compound; symmetry; system; method; E_vac − EF [eV]
V2FeGa; Ama2; (110) surface, 9.3 Å film; BEEF-vdW; 4.49